F migration by the interstitial mechanism in V (Im-3m) (at the highest saddle for diffusion in three dimensions, F next to 4 V) was studied in DFT (r2SCAN) (remark: run without spin, though r2SCAN would give the crystal moments), where its nearest F–V separation equals 1.97 angstrom, its separation of the fluorine atom from the closest ideal F-neighboring vanadium lattice site equals 1.67 angstrom and its F jump distance equals 1.49 angstrom.